First-principles data

formula; symmetry; theory; result
HgCdGeTe4; I-4; the Wannier-Mott model (on r²SCAN's masses and permittivity); "Wannier exciton Bohr radius aX 110.0 Å; exciton binding energy in the hydrogenic Wannier model 0.006 eV"
TaSeS; P63mc; DFT-LDA; formation energy from the elements -1.00 eV per atom